1. anatase TiO2(001) hydroxylated to 4.7 terminal OH groups/nm², surface Ti atom (bonded to 6 O; 1.6 Å below the adsorbate-free surface's top heavy atom) beside intact adsorbed HfCl4, coverage 0.78 × 10¹⁴ cm⁻²: HSE06 ΔSCF on r2SCAN+rVV10 geometries (remark: its lab check passed, but had no case like this; the real surface's full reconstruction is left out; its calibration, in a metal, may not carry over; less sure, as electrons probably drifted into a level that the hole pulls down; less sure for a transition metal in a compound) Ti 2p3/2 binding energy (referenced to the vacuum level of the adsorbate-free surface, calibrated to one measured line) 464.07 eV
2. bare TiN(100), surface Ti atom (bonded to 5 N, and to Cl of the adsorbate; 0.1 Å below the adsorbate-free surface's top heavy atom; one of 5 alike) beside the adsorbed product of the step SiCl3* → SiCl2* + Cl* (earlier: Si2Cl6 dissociates at its bond to SiCl3; SiCl3 = trichlorosilyl), coverage 0.86 per nm²: RPBE ΔSCF on r2SCAN+rVV10 geometries (remark: its lab check passed, but had no case like this; the program warned about the relaxation's electronic state; its calibration, in a metal, may not carry over; the product may have lower forms) Ti 2p3/2 core-level binding energy (CLBE, Fermi-level reference, aligned to one measured peak) 454.88 eV